DFT results

With r²SCAN, we obtain for the La-Mg-Pd-Al compound LaMgPd₂Al in I4̄m2, #119 a bulk modulus of 88 GPa.

With r²SCAN+rVV10, we obtain for 119Sn Mössbauer spectroscopy of francium mercury tin sulfide (Fr₂Hg₃Sn₂S₈) in P1̄, #2 a Sn Mössbauer shift δ (w.r.t. CaSnO₃ or SnO₂) of 1.34 mm/s, a Sn Mössbauer ΔEQ of -0.42 mm/s, an EFG tensor eigenvalue Vzz for Sn of 4.58 ×10²¹ V/m² and an EFG asymmetry parameter η at the Sn site of 0.83.

Calculations on 193Ir Mössbauer spectroscopy of As₂IrLa₂O₂Rh in P4̄m2, #115 with r²SCAN yield a δ(Ir) relative to metallic Ir of -0.62 mm/s.

Calculations on Cs₃F₅OZr in I4mm, #107 with r²SCAN yield a c-axis hole mass mh,c of 0.66 m_0.

Calculations on the Ca-Ag-Ga compound Ca₃Ag₅Ga₆ in Immm, #71 with r²SCAN yield a free-carrier plasma frequency of 4.36 eV, an rms Fermi velocity ⟨v_F²⟩^(1/2) of 6.40 ×10⁵ m/s, a figure of merit ρ0λ of 18.2 ×10⁻¹⁶ Ω m², a minimum plasma energy ħω_p of 3.32 eV, a maximum plasma frequency of 5.31 eV and a ρλ product along the best axis of 13.0 ×10⁻¹⁶ Ω m².

Calculations on Y2RhIr3Ga4 in P-4m2 with r²SCAN yield a formation energy per atom of -0.83 eV per atom.

With r²SCAN, we obtain for BaZn2Ga2 in I4/mmm an imaginary dielectric function ε2 (interband only) at 0.5 eV of 30, an imaginary dielectric function ε2 (interband only) at 0.75 eV of 17, an imaginary dielectric function ε2 (interband only) at 1 eV of 19, an imaginary dielectric function ε2 (interband only) at 1.25 eV of 33, an imaginary dielectric function ε2 (interband only) at 1.5 eV of 32 and an imaginary dielectric function ε2 (interband only) at 2 eV of 12.

Calculations on Eu2CuAuBi2 in P3m1 with HSE yield a theoretical bandgap of 0.00 eV.